According to r2SCAN on r2SCAN+rVV10 geometries, intact adsorbed CH2 on hydroxylated m-HfO₂(1̄11) slab with 2.3 singly coordinated and 2.3 bridge-bonded OH groups per nm² of surface (0.76 nm⁻² coverage) (remark: at best metastable, as a reacted form is lower; a bond of the surface opens) has an adsorbate-induced vacuum level shift relative to the adsorbate-free surface of 0.00 eV.

According to r2SCAN on r2SCAN+rVV10 geometries, reacted SiH2Cl2 (split into ClH2Si (on O) and Cl (on Al)) on bare amorphous Al2O3 (coverage 0.90 per nm²) (remark: one small patch, and a learned potential made the glass; other products may be lower) has an adsorbate-induced vacuum level shift relative to the adsorbate-free surface of 0.15 eV.

According to r2SCAN on r2SCAN+rVV10 geometries, the adsorbed product of the step S-H* + MoO2Cl2 → S-MoO2Cl* + HCl on Ge(100)(2×1) with 0.5 ML SH and 0.5 ML H paired on each dimer, with SH confined to one side of the row (0.78 nm⁻² coverage) (remark: the product may have lower forms) has an adsorbate-induced vacuum level shift relative to the adsorbate-free surface of 0.19 eV.